When a surface Ni atom (bonded to 6 Al and 4 Ni, and to C of the adsorbate; 0.1 Å below the adsorbate-free surface's top heavy atom; one of 2 alike) beside reacted GaMe3 (split into C2H6Ga (on Ni) and CH3 (on Al and Ni)) on bare NiAl(110) (coverage 1.08 per nm²) is calculated with r2SCAN ΔSCF on r2SCAN+rVV10 geometries (remark: its lab check passed, but had no case like this; other products may be lower), the core-level Ni 2p3/2 binding energy (from the Fermi level, calibrated to one measured line) is 852.60 eV, the core-level Ni 2p3/2 binding-energy shift (relative to the substrate's own line) is -0.28 eV, the initial-state part of the Ni 2p3/2 shift (relative to the substrate's own line) is -0.20 eV and the final-state (screening) part of the Ni 2p3/2 shift (relative to the substrate's own line) is -0.08 eV.